| Crystal | Symmetry | Theory | Volume [Å3/atom] |
|---|---|---|---|
| Cu2HgSiSSe3 | Cm, #8 | SevenNet-l3i5 (machine-learned potential) | 22.4 |
| Ca2PtAu | P4/mmm, #123 | r2SCAN+SOC | 22.0 |